Calculated properties

| Compound | Space group | Method | Result | observed |
|---|---|---|---|---|
| tetragonal antimony trifluoride (SbF₃) | P4/nmm, #129 | r2SCAN+rVV10 | distance to the convex hull 94 meV per atom; energy of cohesion 3.78 eV/atom; density 3.31 g/cm³; formation enthalpy with spin-orbit coupling -2.404 eV/atom | SbF3 (Ama2): cohesive energy 3.66 eV per atom (heats of formation), density 4.38 g/cm³ (288 to 298 K); SbF3 (orthorhombic, Ama2): formation enthalpy -915.5 kJ/mol, or -2.372 eV/atom (298 K) |
| monoclinic RbCuPdSe₅ | P2₁/m, #11 | r2SCAN meta-GGA | r2SCAN E_g w/o SOC 1.13 eV | - |
| hexagonal Ti₂CTe | P6₃/mmc, #194 | r2SCAN meta-GGA | unscreened free-electron (Drude) plasma energy 2.87 eV; energy of the lowest-lying plasmon 19.56 eV; solar absorptivity of the opaque material 48 %; T_vis of a 10 nm film 32 %; hyperbolic bandwidth 0.00 eV; absorptive part ε_2 of the interband dielectric function averaged from 800 to 2500 nm 36 | - |
| orthorhombic NiAl₆ | Cmcm, #63 | r2SCAN meta-GGA | interband ε_2 at 3 eV 14; interband ε_2 at 5 eV 4.5 | - |
| Ca2AuIn7 | P-4m2 | r2SCAN meta-GGA | Ca 3d partial density of states at the Fermi level per eV per Ca atom 0.16; Au 5d partial density of states at the Fermi level per eV per Au atom 0.057; In 5s partial density of states at the Fermi level per eV per In atom 0.047; In 5p partial density of states at the Fermi level per eV per In atom 0.17 | - |
| cubic Hf₃Rh₄Al₈ | Fm-3m, #225 | r2SCAN meta-GGA | shortest Rh–Al distance 2.51 angstrom; shortest Hf–Rh distance 2.56 angstrom | - |
| orthorhombic ordered YIn₁.₅Al₁.₅ | Pmmm, #47 | r2SCAN meta-GGA | R(450 nm) 68 %; R(550 nm) 71 %; R(633 nm) 67 %; R(650 nm) 67 % | - |
| cubic Na₆MgF₈ | Fm-3m, #225 | HSE06 hybrid DFT | computed E_gap 8.74 eV | - |
| monoclinic iodine monochloride (ICl) | P2₁/c, #14 | r2SCAN+rVV10 | shortest I–Cl distance 2.40 angstrom | - |
| monoclinic C₆H₄N₃NaO₃S | P2₁/c, #14 | r2SCAN+rVV10 shifted to the HSE06 gap | n_∞ 1.76; electronic part of the relative permittivity (ε_el) 3.11; index of refraction at 589 nm 1.82; long-wavelength birefringence 0.353; birefringence Δn at 589 nm 0.421; Abbe coefficient 18 | - |
| Ba3Pd4Ag2 | C2/m | r2SCAN meta-GGA | average Bader charge of Ba 1.30 e; average Bader charge of Pd -0.75 e; average Bader charge of Ag -0.44 e | - |
| trigonal CsYNiCl₆ | P312, #149 | r2SCAN+U+rVV10 | site-resolved magnetic moment (Ni) 1.69 μB; site-resolved magnetic moment (Cl) 0.04 μB | - |